{"formula": "HfTiGe", "sg": "R3m, No. 160", "xc": "PET-OMat-S (machine-learned potential)", "volume [Å³ per atom]": 20.0}
{"formula": "NiB (nickel monoboride)", "sg": "Cmcm, No. 63", "case": "+1% biaxial strain in the (001) plane", "xc": "PBEsol", "density of states within about 0.2 eV of the Fermi level [states/eV per atom]": 0.290, "mean Fermi velocity [10⁵ m/s]": 4.479, "Drude plasma energy (mean over directions) [eV]": 4.899, "resistivity times mean free path, ρλ (mean over directions) [10⁻¹⁶ Ω m²]": 10.93, "energy relative to the unstrained cell [meV/atom]": 2.177, "mean in-plane stress, positive in tension [GPa]": 4.400}